DFT results

orthorhombic B1 Ga3 Ta3 (space group Imm2) by DFT (r2SCAN) => mean distance from Ga to its 2 nearest neighbours 2.251 Å
Al3GaN2AsSb (space group Pmm2) by DFT (r2SCAN) => mean distance from Ga to its 2 nearest neighbours 2.650 Å
InGaAl2N3As (space group Pm) by DFT (r2SCAN) => mean distance from Ga to its 2 nearest neighbours 2.006 Å, mean distance from In to its 2 nearest neighbours 2.130 Å
orthorhombic B3 Ga1 Ta3 (space group Imm2) by DFT (r2SCAN) => mean distance from Ga to its 2 nearest neighbours 2.365 Å
monoclinic As1 Ga4 N3 (space group Cm) by DFT (r2SCAN) => mean distance from Ga to its 2 nearest neighbours 2.002 Å
triclinic As2 Ga1 In5 N4 (space group P1) by DFT (r2SCAN) => mean distance from Ga to its 2 nearest neighbours 1.991 Å
monoclinic Al2 As1 Ga2 N3 (space group Pm) by DFT (r2SCAN) => mean distance from Ga to its 2 nearest neighbours 1.960 Å